DFT results

Ni2Pt8Zn [C2/m, No. 12]
functional: r2SCAN meta-GGA
Ni-3d N(E_F) per eV per Ni atom: 0.94
Pt-5d N(E_F) per eV per Pt atom: 0.81
Zn-3d N(E_F) per eV per Zn atom: 0.011